[r2SCAN on r2SCAN+rVV10 geometries] Ru(0001)-(2×2) with 0.25 ML of O in hcp sites, surface Ru atom (bonded to 2 H, O and 9 Ru; 1.1 Å below the adsorbate-free surface's top heavy atom) beside reacted AsH3 (split into As (on Ru) and 3 × H (on Ru)), coverage 0.99 per nm² (remark: other products may be lower): ground-state q_Bader(Ru) = 0.33 e, q_Bader(Ru) with the core hole (hole charge included) = 0.01 e
[HSEsol] alpha-quartz silicon(IV) oxide [P3221], N(O)-F(i) associate, in its lowest form at each charge (remark: the supercell may bias an open shell's anisotropy; not checked against measurements): slope of defect formation energy vs. (001) biaxial tensile strain, charge state +1, Fermi level at VBM = -29 meV/%, strain sensitivity of the defect formation energy under [100] uniaxial tensile stress, signed minimum over orientations (q = +1, Fermi level at VBM) = -19 meV/%, max. dE_f/dε over orientations (uniaxial stress ∥ [100], tensile ε > 0, q = +1, E_F = E_VBM) = -4 meV/%
[HSE06 on r2SCAN geometries] amorphous phase of InGaZnO4 (270 K/ps quench), O atom (bonded to 2 Ga and 1 Zn; 2.99 Å from the defect) at an O vacancy (charge 0; the missing O was bonded to 1 In, 2 Ga and 1 Zn; nearest metals Ga at 1.5 Å, Zn at 1.7 Å, Ga at 2.4 Å, In at 2.5 Å and In at 3.5 Å) (remark: such values missed their lab check; a learned potential made the glass; the sign means little, as η is near 1): electric quadrupole coupling constant C_Q of the O-17 nucleus = 5.52 MHz
[DFT (PBEsol)] Si(001)-2×1 with all other surface sites capped by H, band of the antisymmetric Si-H stretch of SiH2 bonded to two Si (one mode per cell) at the reacting site after the step Si2H6(g) → Si2H5* + H* (at the two atoms of one dimer (bare Si and bare Si)), 2.4 nm² cell (remark: not checked against measurements; the product may have lower forms): infrared band strength per cell for out-of-plane polarisation = 7.7 km/mol